* gas-phase reaction PH2(hmds) → PH + SiMe3(NHSiMe3), hmds: bis(trimethylsilyl)amido: PBE0-D3(BJ) magnitude of the imaginary frequency at the transition state 1480 cm⁻¹, r‡(P···H), breaking 1.574 Å, r‡(P···N), breaking 1.956 Å, internuclear distance of the partially formed N-H bond in the activated complex 1.289 Å
* gas-phase reaction Ru(MeCp)(dmpd) + NH3 → Ru(dmpd)(NH2) + MeCpH, dmpd: 2,4-dimethylpentadienyl: PBE0-D3(BJ) magnitude of the imaginary frequency at the transition state 936 cm⁻¹, r‡(N···H), breaking 1.455 Å, r‡(Ru···C), breaking 2.982 Å, internuclear distance of the partially formed C-H bond in the activated complex 1.258 Å, internuclear distance of the partially formed Ru-N bond in the activated complex 2.056 Å
* gas-phase reaction Zr(MeCp)(NMe2)3 → Zr(MeCp)H(NMe2)2 + MeN=CH2: PBE0-D3(BJ) magnitude of the imaginary frequency at the transition state 163 cm⁻¹, r‡(C···H), breaking 2.302 Å, r‡(Zr···N), breaking 2.634 Å, internuclear distance of the partially formed Zr-H bond in the activated complex 1.935 Å
* gas-phase reaction ZnMe(OtBu) → ZnMe(OH) + Me2C=CH2: PBE0-D3(BJ) magnitude of the imaginary frequency at the transition state 1866 cm⁻¹, r‡(C···H), breaking 1.389 Å, r‡(O···C), breaking 1.889 Å, internuclear distance of the partially formed O-H bond in the activated complex 1.239 Å
* the gas-phase reaction Ca(OEt)2 → CaH(OEt) + MeCHO: PBE0-D3(BJ) magnitude of the imaginary frequency at the transition state 133 cm⁻¹, r‡(C···H), breaking 3.087 Å, r‡(Ca···O), breaking 2.362 Å, internuclear distance of the partially formed Ca-H bond in the activated complex 2.089 Å
* the gas-phase reaction Zn(iPr)2 + HF → Zn(iPr)F + C3H8: PBE0-D3(BJ) magnitude of the imaginary frequency at the transition state 1002 cm⁻¹, r‡(F···H), breaking 1.162 Å, r‡(Zn···C), breaking 2.139 Å, internuclear distance of the partially formed C-H bond in the activated complex 1.437 Å, internuclear distance of the partially formed Zn-F bond in the activated complex 2.105 Å
* gas-phase reaction TiCl4 + H2O → TiCl3(OH) + HCl: PBE0-D3(BJ) magnitude of the imaginary frequency at the transition state 745 cm⁻¹, r‡(O···H), breaking 1.296 Å, r‡(Ti···Cl), breaking 2.699 Å, internuclear distance of the partially formed Cl-H bond in the activated complex 1.459 Å, internuclear distance of the partially formed Ti-O bond in the activated complex 1.900 Å
* the gas-phase reaction GeH3(iBu) → GeH2 + isobutane: PBE0-D3(BJ) magnitude of the imaginary frequency at the transition state 1144 cm⁻¹, r‡(Ge···H), breaking 1.532 Å, r‡(Ge···C), breaking 2.335 Å, internuclear distance of the partially formed C-H bond in the activated complex 1.671 Å